Simulation summary

* gas-phase protolysis IrCp(CO)2 + CH3OH → Ir(CH3O)(CO)2 + CpH: PW6B95-D3(BJ)//ωB97X-D3(BJ) (remark: the same calculation in ωB97M-V missed its lab check on transition metals' reaction enthalpies) enthalpy change of the reaction at 298 K 159.6 kJ/mol
* Si, substitutional magnesium dopant, charge +1, spin 3/2, about Td symmetry, nucleus: Si with 4 Si at 2.33 to 2.36 Å, 3.9 Å from the atom with the most spin, mean of 12 alike: PBEsol on HSE06 geometries (remark: a mean over unlike nuclei or directions; the isotropic part lacks core polarization) isotropic hyperfine constant a(²⁹Si) 0.47 MHz, A_dip(²⁹Si) (A∥ = A_iso + 2A_dip) -1.02 MHz
* a-Ta2O5 (4.7 OH/nm²), reaction Ru(EtCp)(dmpd) → Ru(EtCp)* + dmpd* (Ru(EtCp)(dmpd) = (2,4-dimethylpentadienyl)(ethylcyclopentadienyl)ruthenium), 1.27 nm² cell: optB88-vdW//r2SCAN+rVV10 (remark: r2SCAN+rVV10 missed its lab check on barriers; a lower path may exist; one patch of a glass that a learned potential made; the slab has a lower form) activation barrier from the adsorbed state 2.78 eV, apparent barrier (transition state vs. separated reactants) 1.18 eV
* a free-standing (110) film of 5 cation layers cut from polar orthorhombic (Pmn21) HfO2, indexed on a 3.4 × 5.1 × 3.8 Å cell, at -3% biaxial strain, bare: r2SCAN+rVV10 (remark: not checked against measurements) interlayer spacing between cation layers 1 and 2 (numbered from the surface, averaged over both faces) 2.910 Å, interlayer spacing between cation layers 2 and 3 (numbered from the surface, averaged over both faces) 2.957 Å
* bare ruthenium(0001), reaction Hf(NEtMe)4 → Hf(NEtMe)3* + NEtMe* (Hf(NEtMe)4 = tetrakis(ethylmethylamido)hafnium) at a full inhibitor layer of pyridine (bound by pyridine → pyridine*; 2.5 per nm²), 1.57 nm² cell, gas at 10 Pa: transition-state theory on rev-vdW-DF2//r2SCAN+rVV10 (remark: not checked against measurements; an unconfirmed saddle; the inhibitors move aside, over an unknown barrier; the product can fall back, so it assumes a further step that takes 1 s; with estimated vibrations) base-10 logarithm of the per-site net rate in s⁻¹ at 150 °C, assuming no competing reactions -12.7, base-10 logarithm of the per-site net rate in s⁻¹ at 250 °C, assuming no competing reactions -13.6, base-10 logarithm of the per-site net rate in s⁻¹ at 350 °C, assuming no competing reactions -14.7
* α-quartz SiO2, carbon-hydrogen pair (C_Si–H_i), charge +1, C1 symmetry, local vibrational mode: the 2nd highest of 6: r2SCAN proportion of the vibrational mode's kinetic energy localised on the carbon of the defect 0.67, modal KE fraction (O neighbour, 1.27 Å from defect C) 0.21, modal KE fraction (O neighbour, 1.28 Å from defect C) 0.07, vibration angle of the defect's C atom with respect to the c-axis 51 °
* Si0.5Ge0.5(100) 2×1 with a single H bonded to each dimer atom, etch step (*Si)SiF3 + HF(g) + H2O(g) → *SiH + H2O(g) + SiF4(g) (HF breaking the last Si-Si back bond, with H2O as the proton's relay; once the site has reacted with 2 HF), at a site where one Si atom starts bonded to F at 1.58, F at 1.59, F at 1.59, Si at 2.33 Å, 1.22 nm² cell: transition-state theory on ωB97M-V//r2SCAN+rVV10 with a CCSD(T) cluster correction (remark: r2SCAN+rVV10 missed its lab check on barriers; one random arrangement of the alloy) log10 of the first-order rate constant in s⁻¹ for reaction of the adsorbed reactant at 25 °C -15.1, log10 of the first-order rate constant in s⁻¹ for reaction of the adsorbed reactant at 250 °C -4.4, log10 of the first-order rate constant in s⁻¹ for reaction of the adsorbed reactant at 600 °C 1.2
* reduced-density amorphous InGaZnO4 (ρ = 5.53 g cm⁻³), O atom (bonded to 1 Ga and 2 Zn; 3.77 Å from the defect) at an O vacancy holding one H (charge +1; as H on metal; the missing O was bonded to 2 In and 1 Zn; nearest metals In at 2.1 Å, In at 2.1 Å, Zn at 2.7 Å, Zn at 3.6 Å and Zn at 3.6 Å): HSE06 on r2SCAN geometries (remark: such values missed their lab check; a learned potential made the glass) electric quadrupole coupling constant C_Q of the O-17 nucleus 5.37 MHz
* Si27C18O45H54 supercell representing low-k OSG (SiCOH) with 2 terminal methyls per 3 Si, one HCl molecule, at one cell's bottleneck, centred 1.96 Å from the nearest atom of the undisturbed glass, closest contact H to O 1.91 Å: PBE0-D3(BJ) on r2SCAN+rVV10 geometries (remark: not checked against measurements; the glass is a bond-switching model; a lower path may be missing) E_a for permeation (highest transition state on the easiest route through the glass vs. the free gas) -0.15 eV, percolation barrier for diffusion through the glass, measured from the deepest site 0.26 eV
* bare molybdenum(110), reaction C2H5S* → C2H5* + S* at a full inhibitor layer of diethyl sulfide (bound by Et2S → C2H5S* + C2H5*; 2.6 per nm²), 1.54 nm² cell: transition-state theory on optB88-vdW//r2SCAN+rVV10 (remark: r2SCAN+rVV10 missed its lab check on layers' densities and losses; other bonds change too; the loss may only thin the layer; the product can fall back, so it assumes a further step that takes 1 s; the products may lie far above their lowest places; the reference surface relaxed to a lower form) base-10 logarithm of the per-site net rate in s⁻¹ at 150 °C, assuming no competing reactions 6.3, base-10 logarithm of the per-site net rate in s⁻¹ at 250 °C, assuming no competing reactions 5.1, base-10 logarithm of the per-site net rate in s⁻¹ at 350 °C, assuming no competing reactions 4.3, base-10 logarithm of the per-site net rate in s⁻¹ at 450 °C, assuming no competing reactions 3.7
* amorphous InGaZnO_x (In/Ga/Zn molar ratio 1/1/4), O atom (bonded to 1 Ga and 3 Zn; 2.74 Å from the defect) at an O vacancy holding one H (charge +1; as H on metal; the missing O was bonded to 1 In and 3 Zn; nearest metals Zn at 1.7 Å, Zn at 1.9 Å, In at 2.2 Å, Zn at 2.5 Å and Ga at 3.6 Å): r2SCAN (remark: not checked against measurements; a learned potential made the glass; without the cell's charged background, about 0.2 eV higher per unit of positive charge; with the core hole its sign may differ) initial-state ΔBE(O 1s) vs. the O mean in the defect-free film 0.38 eV, O 1s BE shift (initial state only, same atom, defective minus pristine) 0.09 eV
* Al2O3-covered, gallium-terminated GaAs(001), O atom (bonded to 1 Ga at 1.85 Å and 2 Al at 1.88 to 1.92 Å; 1.1 Å into the amorphous Al2O3 from the interface) in a stack: HSE06 ΔSCF (remark: atoms' shifts narrowly missed their lab check; one small model of the interface) O 1s binding energy shift relative to the average inside the amorphous Al2O3 -1.08 eV
* gaseous MgMe(OH), name: hydroxo(methyl)magnesium: PBE0-D3(BJ)//ωB97X-D3(BJ) (remark: not checked against measurements) vertical IE 9.54 eV, AIE 8.92 eV, adiabatic electron affinity (EA_a) 0.27 eV, negative-ion vertical detachment energy 0.69 eV
* the aqueous cleavage of the Si-Ge bond of Si(GeH3)(OH)2-GeH3 (a cluster model of SiGe) by OH⁻ with N(CH3)4⁺, 3 further explicit waters, etchant at 1 mol/L, its parts already together, associative path: r2SCAN-D4/SMD//B3LYP-D4 (remark: this method missed its lab check) product-complex free energy at 25 °C, referenced to the free reactants -114.2 kJ/mol
* amorphous InGaZnO_x (In/Ga/Zn molar ratio 1/1/2), In atom (bonded to 4 O and 1 H; to 5 O without the defect; 2.05 Å from the defect) at an O vacancy holding two H (charge +2; as one H on metal and a hydroxyl; the missing O was bonded to 3 In and 1 Zn; nearest metals Zn at 1.9 Å, In at 2.0 Å, In at 2.3 Å, In at 2.9 Å and Zn at 3.7 Å): r2SCAN (remark: not checked against measurements; a learned potential made the glass; without the cell's charged background, about 0.2 eV higher per unit of positive charge; with the core hole its sign may differ) initial-state ΔBE(In 1s) vs. the In mean in the defect-free film 0.79 eV, In 1s BE shift (initial state only, same atom, defective minus pristine) 0.57 eV
* gas-phase reaction AlH2(Me-amd) → AlH2(CH3NC(CH3)NCH2) + H, Me-amd: N,N'-dimethylacetamidinate: a collision-limit estimate on r2SCAN-D4//PBE0-D3(BJ) with Lindemann falloff (remark: not checked against measurements) decadic logarithm of the maximum rate coefficient in s⁻¹ at 300 °C in 100 Pa of N2 -14.8
* product complex of the gas-phase ligand exchange Co(CH2CHCH2)(CO)3 + SiH3N(CH3)2 → Co(N(CH3)2)(CO)3 + SiH3CH2CHCH2, singlet: ωB97X-D3(BJ) Si–C distance (bond formed in the reaction) 1.89 Å, bond order (Mayer) of the Si–C bond formed on going from reactants to products 1.01
* gaseous BeMe, name: methylberyllium: B2GP-PLYP-D3(BJ)//ωB97X-D3(BJ) (remark: not checked against measurements) vertical IE 7.86 eV, AIE 7.85 eV, EA_vert 0.44 eV, adiabatic electron affinity (EA_a) 0.48 eV, negative-ion vertical detachment energy 0.47 eV
* beta-Si3N4 (#176), silicon-vacancy pair (Si_N–Vac_N), charge +1, spin 1/2, on the N site with 3 Si at a mean 1.73 Å and the N site with 3 Si at a mean 1.74 Å, about C1 symmetry, nucleus: Si with 3 N at 1.73 Å, with the most spin: DD-PBE0 on HSE06 geometries (remark: the isotropic part lacks core polarization) isotropic hyperfine constant a(²⁹Si) -437 MHz, A_dip(²⁹Si) (A∥ = A_iso + 2A_dip) -34.7 MHz
* monoclinic Y5S7 (#12), r2SCAN structure, axes b < c < a: r2SCAN ⟨v_F⟩ 6.03 ×10⁵ m/s
* amorphous InGaZnO_x (In/Ga/Zn molar ratio 1/4/1), Ga atom (neighbours O at 1.85, 1.86 and 1.88 Å; nearest metal Ga at 2.92 Å; 1.64 Å from the defect) with the most spin in its sphere at an O vacancy (charge +1; the missing O was bonded to 3 Ga; nearest metals Ga at 1.6 Å, Ga at 1.8 Å, Ga at 2.4 Å, Ga at 3.6 Å and Ga at 3.7 Å): r2SCAN (remark: a learned potential made the glass; this form is never the stable one in HSE06) integrated s spin density within the atom's PAW sphere 0.070 electrons, p-orbital spin population in the atom's PAW sphere 0.089 electrons, d spin density integrated over the atom's PAW sphere 0.012 electrons
* YMgIn (P-62m), r2SCAN structure: HSE06 (ρ₀λ)_a, constant mean free path 136 ×10⁻¹⁶ Ω m², resistivity–mean free path product for transport along c, constant-λ approximation 49.9 ×10⁻¹⁶ Ω m², ρλ product (constant mean free path, from the direction-averaged conductivity) 86.3 ×10⁻¹⁶ Ω m²
* amorphous In-Ga oxide (In:Ga = 1:5), Ga atom (neighbours O at 1.84, 1.86, 1.88 and 1.97 Å; nearest metal Ga at 2.74 Å; 4.12 Å from the defect) at an O vacancy (charge +1; the missing O was bonded to 1 In and 2 Ga; nearest metals Ga at 1.8 Å, In at 2.0 Å, Ga at 2.5 Å, Ga at 3.4 Å and Ga at 3.5 Å): HSE06 on r2SCAN geometries (remark: not checked against measurements; a learned potential made the glass; this method's Ga and In couplings were 30 to 70% too small in two measured radicals; the isotropic part lacks core polarization) isotropic component of the ⁶⁹Ga hyperfine coupling tensor 139 MHz, principal value of A(⁶⁹Ga) with the smallest magnitude 136 MHz, gallium-69 principal hyperfine parameter A of intermediate magnitude 136 MHz, largest-magnitude principal component of the gallium-69 hyperfine interaction 147 MHz
* gaseous Hf(MeCp), name: (methylcyclopentadienyl)hafnium: PBE0-D3(BJ)//ωB97X-D3(BJ) (remark: not checked against measurements; a ground state's spin is unsure; more diffuse functions might bind the anion more) adiabatic electron affinity (EA_a) 0.46 eV, negative-ion vertical detachment energy 0.45 eV